Crystal  Space group  System  Theory  Remark  Result
hexagonal KSrCO3F  P-6m2, no. 187  +4.5% uniaxial strain along [0001]  DFT-LDA  -  energy difference ΔE with respect to the unstrained lattice 10.85 meV/atom; σ_uniaxial (tensile > 0) 4.808 GPa
orthorhombic GaAlBP3  C2221, no. 20  +1.5% shear strain between [010] and [001]  PET-OMat-S (machine-learned potential)  -  energy difference ΔE with respect to the unstrained lattice 0.982 meV/atom; shear stress τ 1.198 GPa
monoclinic Cd4ZnHgTe6  Pm, no. 6  +2.25% uniaxial strain along [010], other dimensions held  PET-OMat-S (machine-learned potential)  -  energy difference ΔE with respect to the unstrained lattice 3.136 meV/atom; σ_uniaxial (tensile > 0) 1.238 GPa
monoclinic ordered Sn0.25Ge0.375Si0.375  Cm, no. 8  -2% uniaxial strain along [100]  MACE-MPA-0 (machine-learned potential)  -  energy difference ΔE with respect to the unstrained lattice 3.104 meV/atom; σ_uniaxial (tensile > 0) -2.015 GPa
tetragonal ThCu2Sn2  P4/nmm, no. 129  +2% biaxial strain in the (001) plane, other dimensions held  GGA-PBEsol  -  energy difference ΔE with respect to the unstrained lattice 10.79 meV/atom; mean in-plane stress σ∥ (positive = tensile) 3.980 GPa
orthorhombic ordered Sn0.5Ge0.5Se0.5Te0.5  Amm2, no. 38  -0.75% biaxial strain in the (001) plane  GGA-PBE  -  energy difference ΔE with respect to the unstrained lattice 1.302 meV/atom; mean in-plane stress σ∥ (positive = tensile) -0.977 GPa
monoclinic CuIn2Al3O8  Cm, no. 8  +1.6% biaxial strain in the (001) plane  SevenNet-l3i5 (machine-learned potential)  -  energy difference ΔE with respect to the unstrained lattice 4.132 meV/atom; mean in-plane stress σ∥ (positive = tensile) 3.626 GPa
rhombohedral CoCu3Al3  R3m, no. 160  +2.4% biaxial strain in the (0001) plane, other dimensions held  EAM (force field)  doubtful: it relaxed to a cell whose proportions differ from the given one's by over 8%  energy difference ΔE with respect to the unstrained lattice 10.68 meV/atom; mean in-plane stress σ∥ (positive = tensile) 5.122 GPa
orthorhombic Si2N2O (disilicon dinitride oxide)  Cmc21, no. 36  +3% uniaxial strain along [010], other dimensions held  GGA-PBE  -  energy difference ΔE with respect to the unstrained lattice 8.313 meV/atom; σ_uniaxial (tensile > 0) 7.687 GPa
hexagonal Rb3Sb  P63/mmc  -4.5% uniaxial strain along [1-100], other dimensions held  MACE-MPA-0 (machine-learned potential)  -  energy difference ΔE with respect to the unstrained lattice 5.812 meV/atom; σ_uniaxial (tensile > 0) -0.868 GPa
trigonal Si2CGe  P3m1, no. 156  -2.4% uniaxial strain along [0001]  PET-OMat-S (machine-learned potential)  -  energy difference ΔE with respect to the unstrained lattice 5.964 meV/atom; σ_uniaxial (tensile > 0) -4.757 GPa
NaLiTi2O4  C2/m  -1% biaxial strain in the (001) plane  MACE-MPA-0 (machine-learned potential)  -  energy difference ΔE with respect to the unstrained lattice 1.685 meV/atom; mean in-plane stress σ∥ (positive = tensile) -2.652 GPa